Calculated properties

short-circuited Ru(0001)/HfO2(111)/Ru(0001) capacitor with a polar Pca2_1 film, 6 cation planes thick, hcp Ru strained to fit the film, abrupt single-domain model, polarization counted from cubic fluorite, with 1/2 N added for each outermost cation at its top interface, polarized away from the top interface
functional: r2SCAN+rVV10
remark: not checked against measurements; includes any change in the interface's reconstruction
energy change on adding nitrogen to the stoichiometric interface from N2 at 0 K, no correction applied: -0.57 eV per N added

short-circuited TiN(111)/AlN(0001)/TiN(111) capacitor with a wurtzite film and Ti-terminated electrodes, 8 cation planes thick, rock-salt TiN strained to fit the film, abrupt single-domain model, with 1 N added for each outermost cation at its top interface, polarized toward the top interface
functional: r2SCAN+rVV10
remark: not checked against measurements; includes any change in the interface's reconstruction
energy change on adding nitrogen to the stoichiometric interface from N2 at 0 K, no correction applied: -3.03 eV per N added

ferroelectric orthorhombic (Pca2_1) Hf0.5Zr0.5O2(111) sandwiched between short-circuited Pt(111) electrodes, 6 cation planes thick, ordered alloy, fcc Pt strained to fit the film, abrupt single-domain model, polarization counted from cubic fluorite, with 1/2 N added for each outermost cation at its top interface, polarized toward the top interface
functional: LDA on r2SCAN+rVV10 geometries
remark: not checked against measurements; an electrode reconstructed; an electrode reconstructed in the reference capacitor; includes any change in the interface's reconstruction
energy change on adding nitrogen to the stoichiometric interface from N2 at 0 K, no correction applied: 0.62 eV per N added

wurtzite Al0.67Sc0.33N(0001) capacitor with short-circuited W(110) electrodes, 8 cation planes thick, ordered alloy with zigzag chains of the rarer cation, bcc W strained to fit the film, abrupt single-domain model, with 1/3 N added for each outermost cation at its top interface, polarized toward the top interface
functional: PBEsol on r2SCAN+rVV10 geometries
remark: not checked against measurements; includes any change in the interface's reconstruction
energy change on adding nitrogen to the stoichiometric interface from N2 at 0 K, no correction applied: -2.11 eV per N added

ferroelectric orthorhombic (Pca2_1) Hf0.5Zr0.5O2(001) sandwiched between short-circuited Si-terminated CoSi2(001) electrodes, 8 cation planes thick, ordered alloy, fluorite-type CoSi2 strained to fit the film, abrupt single-domain model, polarization counted from cubic fluorite, with 1/2 N added for each outermost cation at its top interface, polarized toward the top interface
functional: PBEsol with a finer k-mesh on r2SCAN+rVV10 geometries
remark: not checked against measurements; the electrode is strained by up to 5.1%; includes any change in the interface's reconstruction
energy change on adding nitrogen to the stoichiometric interface from N2 at 0 K, no correction applied: -0.69 eV per N added

wurtzite Al0.67Sc0.33N(0001) capacitor with short-circuited Mo(110) electrodes, 8 cation planes thick, ordered alloy with zigzag chains of the rarer cation, bcc Mo strained to fit the film, abrupt single-domain model, with 1/3 N added for each outermost cation at its top interface, polarized away from the top interface
functional: RPBE on r2SCAN+rVV10 geometries
remark: not checked against measurements; an electrode reconstructed; includes any change in the interface's reconstruction
energy change on adding nitrogen to the stoichiometric interface from N2 at 0 K, no correction applied: -0.16 eV per N added